At the r2SCAN+rVV10//rev-vdW-DF2 level, COOH adsorbed on CH$_{2}$CHCH$_{2}$-precovered Ru(0001) with 2.9 CH$_{2}$CHCH$_{2}$ per nm² (surface cell area 1.02 nm²) (remark: the same calculation in rev-vdW-DF2 missed its lab check on clean surfaces) shows an energy of formation from H$_{2}$O(g), CH$_{4}$(g) and H$_{2}$(g) of 1.00 eV and an adsorption energy penalty vs. the clean surface (positive = weaker binding) of -0.11 eV. At the binary-encounter-Bethe (BEB) theory on G0W0 levels//ωB97X-D3(BJ) level, gaseous SbCl3(NH3) (name: amminetrichloroantimony) (remark: not checked against measurements) shows a total ionisation cross section σ$_{ion}$ for 70 eV electrons of 18.6 Å², a total ionisation cross section σ$_{ion}$ for 100 eV electrons of 17.6 Å², a total ionisation cross section σ$_{ion}$ for 200 eV electrons of 13.3 Å², a total ionisation cross section σ$_{ion}$ for 500 eV electrons of 7.55 Å² and a total ionisation cross section σ$_{ion}$ for 1000 eV electrons of 4.51 Å². At the DD-PBE0 on HSE06 geometries level, Au on Si's site next to Sb on Si's site in diamond cubic Si (Fd-3m) (charge +1, spin 1/2, about Cs symmetry, nucleus: Si with 4 Si at 2.35 to 2.37 Å, 6.07 Å from the atom with the most spin, mean of 2 alike) (remark: the ground state is unsure) shows an integrated spin magnetization in the atom's Voronoi volume of 0.033 electrons. At the RPBE//rev-vdW-DF2 level, SiH$_{3}$SiH$_{2}$ on Co/Si-terminated CoSi(100) + 0.6 iPr-dad/nm² precoverage (1.56 nm² cell, iPr-dad: 1,4-diisopropyl-1,4-diazabutadiene) (remark: the same calculation in rev-vdW-DF2 missed its lab check on clean surfaces; the clean surface's cell may differ in width) shows an adsorption energy penalty vs. the clean surface (positive = weaker binding) of 0.04 eV.